DFT results

Task: estimate the PBEsol ΔSCF on r2SCAN geometries result for C on O's site in monoclinic HfO2 (P21/c) (charge -2, on the O site with 4 Hf at 2.14 to 2.25 Å, atom: O with 3 Hf at 1.99 to 2.17 Å, 2.6 Å from the defect) (remark: such values missed their lab check).
Answer: oxygen 1s core-electron binding energy minus its value at the same site in the defect-free lattice -0.72 eV and O 1s core-level binding energy shift relative to the average over O sites in the perfect crystal -0.96 eV

Task: estimate the r2SCAN ΔSCF on r2SCAN+rVV10 geometries result for an O atom (in AlClHO; bonded to H and Al, and to Zn of the surface) of the adsorbed product of the step O-AlMeCl* + H2O → O-AlCl(OH)* + CH4 (earlier: AlMe2Cl monomer binds at O-H and loses Me as CH4) on amorphous InGaZnO₄ with 6.9 OH groups/nm² (surface concentration Γ = 0.86 nm⁻²) (remark: not checked against measurements; one small patch, and a learned potential made the glass; the surface is metastable, as it has a lower form; the product may have lower forms).
Answer: O 1s core-level shift with respect to O bound to 2 H atoms in gaseous H₂O -2.71 eV, O 1s binding-energy shift excluding final-state relaxation, relative to O coordinated to 2 H in gaseous H₂O -0.04 eV and O 1s core-level shift minus its initial-state part, relative to O bonded to 2 H in gas-phase H₂O -2.67 eV

Task: estimate the HSE06 ΔSCF on r2SCAN geometries result for an O atom (neighbours Zn at 1.87 Å (which has 3 O), Ga at 1.88 Å (5 O), Zn at 2.09 Å (4 O), In at 2.36 Å (6 O); 2.41 Å from the defect) at an O vacancy (charge +2; the missing O was bonded to 1 Ga and 3 Zn; nearest metals Zn at 2.2 Å, Zn at 2.4 Å, Ga at 2.7 Å, Zn at 2.9 Å and In at 3.5 Å) in amorphous In-Ga-Zn oxide (In:Ga:Zn = 1:2:1) (remark: not checked against measurements; a learned potential made the glass; without the cell's charged background, about 0.2 eV higher per unit of positive charge).
Answer: ΔBE(O 1s) relative to the O mean in the defect-free film -0.16 eV

Task: estimate the LAK ΔSCF on r2SCAN geometries result for an O atom (neighbours In at 2.09 Å (which has 6 O), In at 2.14 Å (5 O), In at 2.17 Å (6 O), In at 2.20 Å (5 O); 3.01 Å from the defect) at an O vacancy (charge 0; the missing O was bonded to 4 In; nearest metals In at 1.6 Å, In at 1.8 Å, In at 2.2 Å, In at 2.5 Å and In at 3.6 Å) in In₂O₃ (amorphous) (remark: not checked against measurements; a learned potential made the glass).
Answer: ΔBE(O 1s) relative to the O mean in the defect-free film -0.20 eV

Q: What does RPBE ΔSCF on r2SCAN+rVV10 geometries give for an O atom (bonded to H and C, and to Al of the surface; donating an H bond to O) of intact adsorbed hexafluoroacetylacetone (enol) on bare, unpassivated (110) NiAl (surface concentration Γ = 1.08 nm⁻²) (remark: not checked against measurements)?
A: The core-level O 1s binding-energy shift (relative to O bonded to H and C in gaseous Hhfac, after adding the adsorbate-free surface's work function) is -2.47 eV.

Q: What does HSE06 ΔSCF on r2SCAN geometries give for an O atom (neighbours Ga at 1.92 Å (which has 5 O), In at 2.02 Å (5 O), In at 2.03 Å (6 O); 3.75 Å from the defect) at an O vacancy (charge 0; the missing O was bonded to 2 In, 1 Ga and 1 Zn; nearest metals Zn at 1.4 Å, In at 2.3 Å, In at 2.4 Å, Ga at 2.4 Å and Zn at 3.5 Å) in amorphous indium gallium zinc oxide with an atomic ratio of In:Ga:Zn = 2:1:1 (remark: not checked against measurements; a learned potential made the glass; it may ionize in a larger cell)?
A: The ΔBE(O 1s) relative to the O mean in the defect-free film is -0.47 eV.

Q: What does PBEsol ΔSCF on r2SCAN geometries give for an O atom (bonded to 2 Al at 1.78 to 1.80 Å and 1 Ti at 2.03 Å; 3.0 Å from the defect's centre; 2.1 Å into the amorphous Al2O3 from the electrode's outer plane) at an N vacancy (in the electrode's outer plane) in a stack of amorphous Al₂O₃ capacitor with TiN(001) electrodes and 5.2 excess O atoms per nm² (remark: atoms' shifts narrowly missed their lab check; one small model of the interface; the stack has a lower, rebuilt form; includes a wider rearrangement of the stack; atoms move off their sites)?
A: The E_B(O 1s, with defect) − E_B(O 1s, same atom without defect) is 1.42 eV, the O 1s core-level shift in the initial-state approximation, with respect to the same atom in the absence of the defect is 1.90 eV and the O 1s chemical shift due to final-state effects, relative to the same atom in the defect-free system is -0.48 eV.

Q: What does r2SCAN ΔSCF on HSE06 geometries give for an O atom (bonded to 1 Si at 1.71 Å and 3 Hf at 2.27 to 2.33 Å; 2.0 Å into the amorphous HfO2 from the SiO2/HfO2 interface nearest the channel's upper face) in a stack of HfO₂/SiO₂ gate stack on Si₀.₇₅Ge₀.₂₅(001) biaxially strained to Si (remark: atoms' shifts narrowly missed their lab check; one small model of the interface; the alloy is an ordered stand-in; a final state kept from drawing electrons into an empty level; includes this model's interface dipole)?
A: The O 1s core-level shift relative to the mean binding energy inside the amorphous SiO₂ on the channel's top face is -0.29 eV.

Q: What does PBEsol ΔSCF on r2SCAN+rVV10 geometries give for an O atom (in Cl4HOSi2; bonded to H and Si; accepting an H bond from O, donating an H bond to O) of the adsorbed product of the step O-Si(SiCl3)Cl2* + H2O → O-Si(SiCl3)Cl(OH)* + HCl (earlier: Si2Cl6 binds at O-H and loses Cl as HCl; SiCl3 = trichlorosilyl) on silanol-terminated SiO₂ (α-cristobalite, (101) face) with 4.9 single ≡Si–OH sites per nm² (surface concentration Γ = 0.61 nm⁻²) (remark: not checked against measurements; the product may have lower forms)?
A: The O 1s core-level shift with respect to O bound to 2 H atoms in gaseous H₂O is -1.45 eV.

Task: estimate the PBEsol ΔSCF on HSE06 geometries result for an O atom (bonded to 2 Si at 1.65 Å with an angle of 123°; 0.6 Å into the amorphous SiO2 from the interface) in a stack of heterostructure of SiO₂ on 4H-SiC with (11-20) substrate orientation (remark: atoms' shifts narrowly missed their lab check; one small model of the interface).
Answer: O 1s CLS vs. mean BE inside a-SiO₂ -0.80 eV, initial-state O 1s core-level shift with respect to the average line position inside the a-SiO₂ 0.09 eV and ΔBE(O 1s) from final-state screening (vs. a-SiO₂ interior average) -0.89 eV

Q: What does r2SCAN ΔSCF on HSE06 geometries give for an O atom (bonded to 2 Si at 1.62 Å with an angle of 156°; 5.4 Å into the amorphous SiO2 from the interface) in a stack of Si(111) with an overlayer of SiO₂ (model 2) (remark: atoms' shifts narrowly missed their lab check; one small model of the interface)?
A: The O 1s CLS vs. mean BE inside a-SiO₂ is 0.07 eV.

Task: estimate the r2SCAN ΔSCF result for an O atom (neighbours Zn at 1.87 Å (which has 4 O), Zn at 1.87 Å (4 O), Zn at 1.93 Å (4 O)) in amorphous indium gallium zinc oxide with an atomic ratio of In:Ga:Zn = 5:1:6 (undefected host, quenched structure no. 3) (remark: not checked against measurements; a learned potential made the glass).
Answer: ΔBE(O 1s) relative to the O mean in the defect-free film -0.65 eV

Task: estimate the PBEsol ΔSCF on HSE06 geometries result for an O atom (bonded to 3 Al at 1.77 to 1.83 Å; 2.3 Å into the amorphous Al2O3 from the interface) in a stack of Al₂O₃/Ge(001) interface (remark: atoms' shifts narrowly missed their lab check; one small model of the interface).
Answer: O 1s CLS vs. mean BE inside a-Al₂O₃ -0.25 eV, initial-state O 1s core-level shift with respect to the average line position inside the a-Al₂O₃ -0.31 eV and ΔBE(O 1s) from final-state screening (vs. a-Al₂O₃ interior average) 0.06 eV

Q: What does PBEsol ΔSCF on r2SCAN+rVV10 geometries give for an O atom (in C5H3F6O2; bonded to H and C; donating an H bond to O) of reacted hexafluoroacetylacetone (enol) (turned into C5H3F6O2 (with H from the slab, on Si)) on fully H-covered Si(111) (one terminal H per top Si) (surface concentration Γ = 0.87 nm⁻²) (remark: not checked against measurements; other products may be lower)?
A: The core-level O 1s binding-energy shift (relative to O bonded to H and C in gaseous Hhfac) is -2.24 eV.

Q: What does HSE06 ΔSCF on r2SCAN geometries give for an O atom (neighbours In at 2.07 Å (which has 5 O), In at 2.18 Å (6 O), In at 2.25 Å (6 O)) in amorphous indium gallium zinc oxide with an atomic ratio of In:Ga:Zn = 3:1:1 (undefected host, quenched structure no. 4) (remark: not checked against measurements; a learned potential made the glass)?
A: The ΔBE(O 1s) relative to the O mean in the defect-free film is -0.76 eV.

Task: estimate the HSE06 ΔSCF on r2SCAN geometries result for an O atom (neighbours Zn at 2.05 Å (which has 4 O), In at 2.14 Å (5 O), In at 2.17 Å (6 O), In at 2.27 Å (5 O); 2.54 Å from the defect) at an O vacancy (charge 0; the missing O was bonded to 3 In and 1 Zn; nearest metals In at 1.7 Å, In at 2.1 Å, Zn at 2.4 Å, In at 2.7 Å and Zn at 3.1 Å) in amorphous indium gallium zinc oxide with an atomic ratio of In:Ga:Zn = 4:2:3 (remark: not checked against measurements; a learned potential made the glass; it may ionize in a larger cell).
Answer: ΔBE(O 1s) relative to the O mean in the defect-free film -0.44 eV